First-principles data

crystal  space group  system  theory  remark  result
MnNiF₆  R3̄, rhombohedral  -  PBEsol  -  maximum spin magnetic moment on a single atom 2.583 μB
NiBi₂F₈  C2/m, monoclinic  -  HISS  not the ground state  maximum spin magnetic moment on a single atom 1.826 μB
Pt₂Cu₃  Pm, monoclinic  neutral missing Pt atom (v_Pt) (site 1 of 4), 30-atom cell  PBEsol  -  DOS within ~0.4 eV of E_F 0.562 states/eV per atom
ordered Hf₀.₇₅Zr₀.₂₅S₁.₂₅Te₀.₇₅  Pm, monoclinic  I-on-Te substitution (I_Te) (next to 2 Hf and 1 Zr), 1 in 6  vdW-DF2  doubtful: it includes the strain energy of another functional's geometry  ΔE_sub -0.68 eV
Sc₃InAl₂N₆  C2/m, monoclinic  neutral In-on-Sc antisite defect (In_Sc) (site 2 of 2), 36-atom cell  DD-RSH-CAM  -  calculated largest E_g near the Fermi energy 2.962 eV; calculated energy gap between occupied and unoccupied states 2.962 eV
NbIr  Pmma, orthorhombic  -  HISS  -  DOS within ~0.4 eV of E_F 0.659 states/eV per atom
TiNb₂Mo  Fm3̄m, cubic  (110)-oriented surface, 4.5 Å film  r²SCAN+SOC  doubtful: it includes the strain energy of another functional's geometry  surface energy γ 2.25 J m-2
ScHf₆N₈  Fm3̄m, cubic  -  LAK  -  DOS within ~0.4 eV of E_F 0.149 states/eV per atom
Pt₂ZnSi₂  C2/m, monoclinic  -  HSE06  doubtful: it includes the strain energy of another functional's geometry  E_form -0.63 eV per atom
Ta₅Ru  Cmmm, orthorhombic  -  PET-MAD-S 1.6 (machine-learned potential)  without LO-TO splitting  highest-frequency Γ mode without LO–TO splitting 185 1/cm
Na₂PdCl₆  -  neutral Na-on-Pd antisite defect (Na_Pd) in a sheet, 36-atom cell  TPSS  -  work function φ 7.71 eV
Bi₂O₂Se  C2/c, monoclinic  (001)-oriented surface, 8.6 Å film  HISS  -  calculated band-gap energy 2.96 eV
Y₄Zn₃Al  Pmmm, orthorhombic  neutral missing Y atom (v_Y) (next to 2 Al and 6 Zn), 32-atom cell  HSEsol  -  DOS within ~0.4 eV of E_F 0.582 states/eV per atom
In3Al2NP4  Cm  -  HSE06  -  E_form -0.41 eV per atom
Ni₂Cu₇  P6̄2m, hexagonal  neutral missing Cu atom (v_Cu) (11-fold site), 27-atom cell, Ni-rich  r²SCAN  -  energy of formation 0.92 eV
CaCo₄As₂  P4₂/mnm, tetragonal  -  r²SCAN  -  DOS within ~0.4 eV of E_F 0.702 states/eV per atom; spin polarization P close to the Fermi level -44.79 %; maximum spin magnetic moment on a single atom 1.731 μB
Pd3Te8  R-3  -  PBEsol  -  DOS within ~0.4 eV of E_F 0.510 states/eV per atom
Ag₂GeSbS₄  Pmn2₁, orthorhombic  (110)-oriented surface, 10.3 Å film  LDA  doubtful: it includes the strain energy of another functional's geometry  surface energy γ 0.31 J m-2
Cs₂MnCl₄  C2/m, monoclinic  -  PBEsol  -  calculated largest E_g near the Fermi energy 2.226 eV; calculated energy gap between occupied and unoccupied states 2.226 eV
CuBO₂  I4̄2d, tetragonal  (110)-oriented surface, 6.1 Å film  HISS  -  electron affinity 2.42 eV
RbPS₃  Immm, orthorhombic  (110)-oriented surface, 16.1 Å film  r²SCAN  -  VBM depth below vacuum 5.38 eV
Fe₆CoNi  R3̄m, rhombohedral  neutral Ni-on-Fe antisite defect (Ni_Fe) (next to 3 Co, 4 Fe and 1 Ni), 32-atom cell, from the pure elements  PBEsol  -  energy of formation 0.23 eV
Ti₃Pt₄Si₄  C2/m, monoclinic  As-on-Si substitution (As_Si) (next to 6 Pt and 3 Ti), 1 in 12  r²SCAN  -  ΔE_sub 1.42 eV
La₄InTe₃  I4/mmm, tetragonal  (100)-oriented surface, 9.6 Å film  BLYP  -  DOS within ~0.2 eV of E_F 0.527 states/eV per atom
La₃Pd  -  (100)-oriented film, about 7 Å thick, with Y for the outermost La  HSE06  -  calculated band-gap energy 0.00 eV
YCuO3  Pnma  -  DD-RSH-CAM  -  calculated largest E_g near the Fermi energy 2.294 eV; calculated energy gap between occupied and unoccupied states 2.294 eV
LaYBiTe  R3m  -  LDA  -  DOS within ~0.4 eV of E_F 0.410 states/eV per atom
VNi₄Ga  P1̄, triclinic  -  BEEF-vdW  -  cell volume per atom 11.8 Å3/atom
HgGe₂S₂  R3̄m, rhombohedral  -  HSEsol  -  calculated direct band gap 0.992 eV
pyrochlore In₂Si₂O₇  -  As-on-O substitution (As_O) (4-fold site), 1 in 28  r²SCAN  -  average distance from the impurity site to the 4 nearest atoms 2.356 Å; relative change in volume per atom 5.181 %
CsSc₃Cu₂Te₆  C2/m, monoclinic  neutral missing Te atom (v_Te) (next to 4 Sc), 36-atom cell  HSE06  doubtful: the moment doesn't fit the electron count, so bands are partly filled on this k-mesh  calculated largest E_g near the Fermi energy 0.472 eV; calculated energy gap between occupied and unoccupied states 0.000 eV; total magnetization of the cell 1.25 μB; maximum spin magnetic moment on a single atom 0.138 μB
Ag₂Cu₃Al₂  P3m1, trigonal  Pd-on-Ag substitution (Pd_Ag) (next to 9 Ag and 3 Al), 6.25% Pd  SCAN+rVV10  doubtful: differences from other cells or methods may come from unequal k-meshes, smearings or other settings  DOS within ~0.4 eV of E_F 0.249 states/eV per atom